At the HSE06 ΔSCF on r²SCAN+rVV10 geometries level, a surface O atom (bonded to 2 Hf, and to Si of the adsorbate; 0.4 Å below the adsorbate-free surface's top heavy atom) beside reacted SiMe3Cl (split into C3H9Si (on O) and Cl (on Hf)) on bare a-HfO2 surface (adsorption density 0.84 nm⁻²) (remark: its lab check passed, but had no case like this; one small patch, and a learned potential made the glass; other products may be lower) shows a core-level O 1s binding energy (from the vacuum level of the adsorbate-free surface, calibrated to one measured line) of 536.23 eV and a core-level O 1s binding-energy shift (relative to the substrate's own line) of 0.61 eV. At the transition-state theory on rev-vdW-DF2//r²SCAN+rVV10 level, the reaction Y-O-H* + ZnEt2 → Y-O-ZnEt* + C2H6 (next cycle's ligand exchange; following O-H* + YCp3 → O-Y(C5H5)2* + CpH and then O-Y(C5H5)2* + H2O → O-Y(C5H5)(OH)* + CpH and then O-Y(C5H5)(OH)* + H2O → O-Y(OH)2* + CpH; the grafted Y is bonded to three O and one OH of the surface) on α-cristobalite SiO2(101) with 4.9 single silanols per nm² (1.63 nm² cell) (remark: r2SCAN+rVV10 missed its lab check on barriers; a surface group had already gained or lost an atom, unlike in the equation; the reference surface relaxed to a lower form; the starting fragment isn't quite the equation's) shows a log10 of the rate constant of crossing the barrier in s⁻¹ (from the adsorbed state, 300 °C) of 3.6 and a log10 of the rate constant of crossing the barrier in s⁻¹ (from the adsorbed state, 400 °C) of 5.1. At the ωB97X-D3(BJ) level, the encounter complex of RuF5 and HN(CH3)2 in the gas-phase protolysis yielding Ru(N(CH3)2)F4 and HF (total spin 3/2) shows an entropy at 298 K and 1 bar relative to the separated reactants of -183.5 J/(mol K), a total Hirshfeld charge on the first reactant's atoms of -0.34 e and a net spin population on the first reactant's atoms of 3.00. According to r2SCAN, Cd on Ga's site next to a vacancy of Ga in wurtzite GaN (P63mc) (net spin 2 μB at charge 0 and 3 μB at charge -1, in a metastable form at charge 0) (remark: the same atoms are lower as another defect; may be a broken-symmetry spin state; the spin is unsure; such energies were too low in their lab check) has a vertical emission energy if radiative (electron capture at charge 0) of 1.61 eV, a vertical photoionization energy (electron release from charge -1) of 2.22 eV, a vertical emission energy if radiative (hole capture at charge -1) of 0.14 eV and a vertical photoionization energy (hole release from charge 0) of 0.76 eV.